DFT results

## Ti-Ta-Mo-Co compound Ti₂TaMoCo₁₂ (#42), at 2.5 GPa
EAM (force field) results
V/N: 12 A^3/atom

## Sn₂SSe (#123)
rSCAN results
V/N: 26 A^3/atom

## magnesium cadmium cobalt oxide MgCdCo₂O₄ (#65)
DFT (PBEsol) results
V/N: 10 A^3/atom

## MgPd6Al (P4/mmm)
vdW-DF2 results
V/N: 17 A^3/atom